Computed values

When GeIrLa (space group I41md) is calculated with r2SCAN, the ΔH_f is -0.94 eV atom⁻¹.